Crystal, Theory, Remark, Energy of the proposed path's top above the separately adsorbed reactants [eV]
Zn(C2H5)2* + MoO2Br2* → Zn(C2H5)2Br* + MoO2Br* on Mo(110), r2SCAN+rVV10//rev-vdW-DF2, "the same calculation in rev-vdW-DF2 missed its lab check; no saddle, and the path may rise further; a reactant or product has no intact minimum", 0.77
reaction TiCl* + H* → Ti* + HCl* on Si-terminated TiSi(210) (axes b < c < a), RPBE//rev-vdW-DF2, no saddle was found on the path, 2.20
RuOF4* + Si(CH3)3* → RuOF3* + SiF(CH3)3* on Ru(0001), r2SCAN+rVV10//rev-vdW-DF2, "the same calculation in rev-vdW-DF2 missed its lab check; no saddle, as the path falls straight to the products; further bonds break past the saddle", 0.27